First-principles data

With r2SCAN, we obtain for Zr3P4 (I-43d) a DOS within ~0.4 eV of E_F of 0.190 states/eV per atom.
Calculations on In3Y4Fe2 (P2/m) with HSE06 yield a total magnetic moment per atom of 0.43 Bohr magnetons per atom.
Calculations on Heusler TiCo2Al (Fm-3m) with LDA+SOC yield a total magnetic moment per atom of 0.16 Bohr magnetons per atom. Experiment gives it a saturation moment per atom of 0.177 μB (at 4.2 or 5 K).
Calculations on Tl2MnSiTe4 (I-42m) with r2SCAN yield a total magnetic moment per atom of 0.00 Bohr magnetons per atom.